DFT results

Hf2CN (C2/m) was studied in DFT (r2SCAN) (remark: doubtful: the average over energy may be far from the value at the Fermi level itself, and can even change the other way), where its DOS near EF (about ±0.4 eV) equals 0.244 states/eV per atom. Within DFT-LDA, the As2Ga2InSb(11-20) surface (P3m1) (6.4 Å film) is found to have an E_vac − E_CBM of 4.65 eV.